Calculated properties

formula; case; functional; remark; result
(0001) surface of graphite; one impact of a neutral 14 eV Ar atom, projectile launched 60° from the normal, aimed to miss one top-layer carbon atom by 1.42 Å and another by 1.17 Å, 0 K substrate; r2SCAN molecular dynamics; "not checked against measurements; one trajectory, not a mean"; no. of slab bonds still broken at the end 0.00
pristine platinum (111) surface; one impact of a neutral 6.8 eV Xe atom, projectile launched 45° from the normal, aimed to miss one top-layer platinum atom by 1.40 Å and another by 1.12 Å, 0 K substrate; r2SCAN molecular dynamics; "not checked against measurements; one trajectory, not a mean"; no. of slab bonds still broken at the end 0.00
monolayer of MoS2; one impact of a neutral 25 eV He atom, incident along the normal, on a line that passes 1.44 Å from S at the top and 1.89 Å from S at the top, slab at 0 K; r2SCAN molecular dynamics; "not checked against measurements; one trajectory, not a mean"; no. of slab bonds still broken at the end 0.00
pristine tungsten (110) surface; one impact of a neutral 50 eV Ar atom, impact along the surface normal, target point offset 0.1 Å from the highest W, lateral distances 0.10 Å to top W and 1.48 Å to subsurface W (2.1 Å deep), substrate temperature 0 K; r2SCAN molecular dynamics; "not checked against measurements; one trajectory, not a mean"; no. of slab bonds still broken at the end 0.00
pristine molybdenum (110) surface; one impact of a neutral 25 eV Ar atom, incident along the normal, aimed at a point 0.1 Å from the middle of the widest gap between the top atoms, on a line that passes 1.56 Å from Mo at the top and 1.72 Å from Mo at the top, slab at 0 K; r2SCAN molecular dynamics; "not checked against measurements; one trajectory, not a mean"; no. of slab bonds still broken at the end 0.00
bare Ru(0001); one impact of a neutral 5 eV F atom, incident along the normal, aimed at a point 0.1 Å from the highest Ru atom, on a line that passes 0.10 Å from Ru at the top and 1.48 Å from Ru 2.0 Å below the top, slab at 0 K; r2SCAN molecular dynamics; "not checked against measurements; one trajectory, not a mean"; no. of slab bonds still broken at the end 0.00
bare Cu(111); one impact of a neutral 5 eV H atom, incident along the normal, on a line that passes 0.71 Å from Cu at the top and 1.90 Å from Cu at the top, slab at 0 K; r2SCAN molecular dynamics; "not checked against measurements; one trajectory, not a mean; leaves out the loss to the electrons, which may be larger"; no. of slab bonds still broken at the end 0.00
Si(100)-(2×1), with one H on each dimer atom; one impact of a neutral 25 eV Ar atom, incident along the normal, on a line that passes 0.35 Å from H 1.4 Å above the top and 0.28 Å from Si at the top, slab at 0 K; r2SCAN molecular dynamics; "not checked against measurements; a longer run might end differently; one trajectory, not a mean"; "number of the slab's bonds left broken (between the atoms that remain, after relaxing) 2; number of new bonds in the slab (between the atoms that remain, after relaxing) 2"
fluorinated m-HfO₂(1̄11) slab with F coverage of 18.3 nm⁻²; one impact of a neutral 25 eV Ar atom, incident along the normal, aimed at a point 0.1 Å from the highest atom, which is F, on a line that passes 0.08 Å from F 1.8 Å above the top and 0.69 Å from Hf at the top, slab at 0 K; RPBE molecular dynamics; "not checked against measurements; the slab relaxed to another structure in this functional; one trajectory, not a mean"; "number of the slab's bonds left broken (between the atoms that remain, after relaxing) 2; number of new bonds in the slab (between the atoms that remain, after relaxing) 7"
rearranged form of amorphous SiO2 with F; one impact of a neutral 25 eV Ar atom, incident along the normal, on a line that passes 0.81 Å from F at the top and 1.47 Å from Si 1.3 Å below the top, slab at 0 K; r2SCAN molecular dynamics; "not checked against measurements; one trajectory, not a mean; a learned potential made the glass"; "number of the slab's bonds left broken (between the atoms that remain, after relaxing) 1; number of new bonds in the slab (between the atoms that remain, after relaxing) 2"
rearranged NH₂/NH-functionalized a-Si₃N₄ surface; one impact of a neutral 15 eV Ar atom, incident along the normal, aimed at a point 0.1 Å from the middle of the widest gap between the top atoms, on a line that passes 1.87 Å from H 2.1 Å below the top and 0.54 Å from N 3.1 Å below the top, slab at 0 K; PBEsol molecular dynamics; "not checked against measurements; one trajectory, not a mean; a learned potential made the glass"; no. of slab bonds still broken at the end 0.00